Simulation summary

dissociation of gaseous Co(O2CH) into Co and O2CH
functional: PBE0-D3(BJ)//ωB97X-D3(BJ)
remark: not checked against measurements
bond dissociation energy at 0 K: 3.74 eV

IGZO in R3m, substitutional Co on the Ga site (Co_Ga), ordered model, neutral, 2 unpaired electrons, 1e20 defects/cm³, averaged over directions
functional: HSE06 (partly with r²SCAN force constants) + T-matrix and Boltzmann transport
remark: the same calculation in r2SCAN missed its lab check; leaves out scattering by the defect's spin or reorientation; the real, disordered material conducts heat much less well; probably a little high, from the phonon mesh
reduction of the lattice thermal conductivity at 300 K: 1.6 %
added thermal resistivity at 300 K: 0.66 m K/kW

gas-phase dissociation SiH3(NHMe) → SiH3 + NHMe
functional: B2GP-PLYP-D3(BJ)//ωB97X-D3(BJ)
remark: not checked against measurements
bond dissociation energy at 0 K: 4.04 eV

interstitial F in a stack of amorphous SiO2 between Ru(0001) electrodes with 1.1 more O per nm², 1.7 Å from the electrode's outer plane at interface 1, 10.5×10¹³ per cm²
functional: LAK
remark: one site in one model
number of Bader electrons that the electrode gains from the defect: -0.67
Bader charge of the F atom: -0.70 e